Q: What does DFT (r2SCAN) give for TbAgOSe in P4/nmm?
A: The density is 8.18 g/cm³ and the energy above competing phases is 18 meV/atom.

Task: estimate the r2SCAN+rVV10 result for Sc2GeI2 in R-3m.
Answer: density 4.90 g/cm³, energy above competing phases -44 meV/atom and cohesive energy 4.34 eV/atom

Task: estimate the DFT (r2SCAN) result for Hg2SeS in P-4m2.
Answer: density 7.63 g/cm³, energy above competing phases 15 meV/atom and states at Fermi level 0.01 per eV per atom

Q: What does DFT (r2SCAN) give for Sc4Ni7Si6 in Im-3m?
A: The density is 5.47 g/cm³, the energy above competing phases is 57 meV/atom, the cohesive energy is 5.27 eV/atom and the states at Fermi level is 0.69 per eV per atom.

Q: What does DFT (r2SCAN) give for TiTaRu2 in Fm-3m?
A: The density is 11.88 g/cm³, the energy above competing phases is 28 meV/atom, the cohesive energy is 6.90 eV/atom and the states at Fermi level is 0.78 per eV per atom.

Task: estimate the DFT (r2SCAN) result for Hf4Al2CN in P-3m1.
Answer: density 10.26 g/cm³, energy above competing phases 55 meV/atom and states at Fermi level 0.37 per eV per atom

Task: estimate the DFT (r2SCAN) result for Nb6GaC4 in P63/mmc.
Answer: density 7.73 g/cm³, energy above competing phases 27 meV/atom, cohesive energy 7.17 eV/atom and states at Fermi level 0.50 per eV per atom

Q: What does DFT (r2SCAN) give for HfZr4C5 in I4/mmm?
A: The density is 7.73 g/cm³, the energy above competing phases is 3 meV/atom, the cohesive energy is 7.74 eV/atom and the states at Fermi level is 0.12 per eV per atom.

Task: estimate the DFT (r2SCAN) result for WAlB MAB phase.
Answer: density 10.64 g/cm³, energy above competing phases -20 meV/atom, cohesive energy 6.24 eV/atom and states at Fermi level 0.19 per eV per atom

Q: What does r2SCAN+rVV10 give for Ca2AsCl in R-3m?
A: The density is 3.03 g/cm³, the energy above competing phases is 34 meV/atom and the cohesive energy is 4.15 eV/atom.

Task: estimate the DFT (r2SCAN) result for double perovskite Sr2YTaO6.
Answer: density 6.38 g/cm³, energy above competing phases -45 meV/atom and cohesive energy 6.74 eV/atom

In the lab, ZnS (phase not stated) shows a density of 4.09 g/cm³ (Irtran 2) and a cohesive energy of 3.16 eV per atom.
Q: What does r2SCAN+rVV10 give for ZnS in R3m?
A: The density is 4.18 g/cm³, the energy above competing phases is -570 meV/atom and the cohesive energy is 3.35 eV/atom.

Task: estimate the DFT (r2SCAN) result for KPd2Se3 in R-3m.
Answer: density 5.31 g/cm³, energy above competing phases -11 meV/atom and cohesive energy 3.47 eV/atom

Task: estimate the DFT (r2SCAN) result for RaVSe3 in Cmc21.
Answer: density 6.23 g/cm³, energy above competing phases -6 meV/atom and cohesive energy 4.20 eV/atom

As measured, AgVO3 (orthorhombic) has a density of 5200 kg/m³.
Task: estimate the r2SCAN+rVV10 result for beta-AgVO3 in Cm.
Answer: density 5.62 g/cm³, energy above competing phases -14 meV/atom and cohesive energy 5.21 eV/atom

Task: estimate the DFT (r2SCAN) result for ScTiO in Imma.
Answer: density 4.32 g/cm³, energy above competing phases 137 meV/atom, cohesive energy 5.86 eV/atom and states at Fermi level 0.63 per eV per atom